Calculated properties

We ran vdW-DF-cx on MnIr3(1 1 1) surface (Pm-3m, No. 221) (6.5 Å thick film) and found that its workfunction is 4.97 eV. When Rb2Cu2Mn2TeS3 (C2, No. 5) is calculated with r²SCAN (remark: not the ground state), the maximum local spin moment is 4.278 μ_B and the enthalpy of mixing ΔH_mix from the I-4m2 end members RbCuMnTe2 and RbCuMnS2 is 20.16 meV/atom.